formula	space group	system	method	remark	result
monoclinic HfO2	-	cobalt interstitial (Co(i)), spin magnetic moments of 2 and 1 μB in charge states +1 and 0, respectively, metastable in charge state 0	HSE06	such barriers missed their lab check, and real ones can be far lower	classical capture barrier from the configuration-coordinate curves (electron capture at charge +1) 0.00 eV; Marcus capture barrier (electron capture at charge +1) 0.00 eV
4H-SiC	-	substitutional copper impurity at the silicon site (Cu(Si)), Si_h site, net magnetic moment 1 μB when the charge is -2 and 0 μB when it is -3	HISS	such barriers missed their lab check, and real ones can be far lower	classical capture barrier from the configuration-coordinate curves (electron capture at charge -2) 0.08 eV; Marcus capture barrier (electron capture at charge -2) 0.08 eV
ZnGaInO4	P2/m	vacancy-tin pair (v(O)–Sn(In)), with cation ordering, the In site having 6 O at 2.19 Å on average and the O site 1 Ga + 3 In at 2.15 Å on average, spin moment 0 μB at charge +3 and 1 μB at charge +2, metastable form taken at charge +2	HISS	one charge is never the lowest (negative U); the pair isn't bound at some charges; one vibration describes it poorly; from an extrapolated curve; such barriers missed their lab check, and real ones can be far lower	classical capture barrier from the configuration-coordinate curves (electron capture at charge +3) 0.02 eV; Marcus capture barrier (electron capture at charge +3) 0.02 eV; Marcus capture barrier (hole capture at charge +2) 0.79 eV
beta-Ga2O3	-	carbon interstitial (C(i)), spin magnetic moments of 0 and 1 μB in charge states 0 and -1, respectively, metastable in charge state 0	HSE06	a lower electronic state was found; one vibration describes it poorly; the host also self-traps holes; such barriers missed their lab check, and real ones can be far lower	classical capture barrier from the configuration-coordinate curves (hole capture at charge -1) 1.62 eV
Ge	-	substitutional niobium dopant (Nb(Ge)), net magnetization 1 μB (q = 0), 2 μB (q = -1)	r²SCAN	one charge would lose its carrier to a band; such barriers missed their lab check, and real ones can be far lower	classical capture barrier from the configuration-coordinate curves (electron capture at charge 0) 1.54 eV; Marcus capture barrier (electron capture at charge 0) 1.67 eV; classical capture barrier from the configuration-coordinate curves (hole capture at charge -1) 0.02 eV; Marcus capture barrier (hole capture at charge -1) 0.01 eV
β-Si3N4	P63/m	vacancy of Si, net spin 2 μB at charge 0 and 1 μB at charge -1	HISS	such barriers missed their lab check, and real ones can be far lower	classical capture barrier from the configuration-coordinate curves (hole capture at charge -1) 0.20 eV; Marcus capture barrier (hole capture at charge -1) 0.16 eV
Si	-	indium-vacancy complex (v(Si)–In(Si)), net magnetization 1 μB (q = 0), 2 μB (q = -1)	DD-r2SCAN	it has rearranged away from the named sites; the spin is unsure; such barriers missed their lab check, and real ones can be far lower	classical capture barrier from the configuration-coordinate curves (electron capture at charge 0) 1.95 eV; Marcus capture barrier (electron capture at charge 0) 2.28 eV
GaN	-	vacancy-manganese pair (v(Ga)–Mn(Ga)), net magnetization 3 μB (q = -2), 4 μB (q = -3)	HSE06	such barriers missed their lab check, and real ones can be far lower	classical capture barrier from the configuration-coordinate curves (electron capture at charge -2) 0.01 eV; Marcus capture barrier (electron capture at charge -2) 0.02 eV; Marcus capture barrier (hole capture at charge -3) 1.04 eV
alpha-quartz SiO2	P3221	vacancy-tin pair (v(O)–Sn(Si)), net magnetization 0 μB (q = +2), 1 μB (q = +1)	HISS	it has rearranged away from the named sites; one charge is never the lowest (negative U); an unsure charge correction; the carrier changes its orbital on the way; one vibration describes it poorly; such barriers missed their lab check, and real ones can be far lower	classical capture barrier from the configuration-coordinate curves (hole capture at charge +1) 0.10 eV; Marcus capture barrier (hole capture at charge +1) 0.00 eV
HfZrO4	Pc	Co on Hf's site, net spin 4 μB at charge +1 and 5 μB at charge 0, in a metastable form at charge +1	HSE06	the same atoms are lower as another defect; may be a broken-symmetry spin state; the host also self-traps holes; from an extrapolated curve; such barriers missed their lab check, and real ones can be far lower	classical capture barrier from the configuration-coordinate curves (hole capture at charge 0) 0.09 eV; Marcus capture barrier (hole capture at charge 0) 0.10 eV
GaAs	-	substitutional titanium impurity at the gallium site (Ti(Ga)), net magnetization 0 μB (q = +1), 1 μB (q = 0)	HSE06	such barriers missed their lab check, and real ones can be far lower	classical capture barrier from the configuration-coordinate curves (electron capture at charge +1) 1.81 eV; Marcus capture barrier (electron capture at charge +1) 1.62 eV; classical capture barrier from the configuration-coordinate curves (hole capture at charge 0) 0.05 eV; Marcus capture barrier (hole capture at charge 0) 0.04 eV
monoclinic ZrO2	-	substitutional mercury impurity at the zirconium site (Hg(Zr)), net magnetization 1 μB (q = -1), 0 μB (q = -2)	HISS	one charge is never the lowest (negative U); the carrier changes its orbital on the way; such barriers missed their lab check, and real ones can be far lower	classical capture barrier from the configuration-coordinate curves (electron capture at charge -1) 2.35 eV; Marcus capture barrier (electron capture at charge -1) 2.45 eV
zinc-blende Si0.5Ge0.5	-	boron interstitial (B(i)), ordered compound, not a random alloy, M_tot(q = 0) = 1 μB, M_tot(q = -1) = 0 μB, q = -1 in a local, not global, energy minimum	HSE06	one charge is never the lowest (negative U); a lower electronic state was found; such barriers missed their lab check, and real ones can be far lower	classical capture barrier from the configuration-coordinate curves (electron capture at charge 0) 0.01 eV; Marcus capture barrier (electron capture at charge 0) 0.01 eV
zircon-type HfSiO4	-	silicon vacancy defect (v(Si)), net magnetization 2 μB (q = -2), 1 μB (q = -3)	r²SCAN	one charge is never the lowest (negative U); the spin is unsure; the carrier changes its orbital on the way; from an extrapolated curve; such barriers missed their lab check, and real ones can be far lower	classical capture barrier from the configuration-coordinate curves (hole capture at charge -3) 0.19 eV
α-Al2O3	-	ruthenium interstitial (Ru(i)), net magnetization 2 μB (q = +4), 1 μB (q = +3)	DD-r2SCAN	the same atoms are lower as another defect; it has rearranged away from the named sites; an unsure charge correction; such barriers missed their lab check, and real ones can be far lower	classical capture barrier from the configuration-coordinate curves (hole capture at charge +3) 0.16 eV; Marcus capture barrier (hole capture at charge +3) 0.14 eV
sinoite (Si2N2O)	-	oxygen vacancy defect (v(O)), net magnetization 1 μB (q = -1), 0 μB (q = -2)	HISS	a lower electronic state was found; such barriers missed their lab check, and real ones can be far lower	classical capture barrier from the configuration-coordinate curves (electron capture at charge -1) 0.18 eV; Marcus capture barrier (electron capture at charge -1) 0.19 eV